Computed values

Compound	Case	Functional	Remark	V(r = 0.05 Å) [eV]	V(r = 0.07 Å) [eV]	V(r = 0.15 Å) [eV]	V(r = 0.2 Å) [eV]	V(r = 0.25 Å) [eV]	V(r = 0.3 Å) [eV]
H + Cr system (two neutral atoms in free space)	lowest electronic state found, relative to the separate atoms	scalar-relativistic CCSD(T)	not checked against measurements	4864.6	3092.8	972.1	594.3	387.6	260.8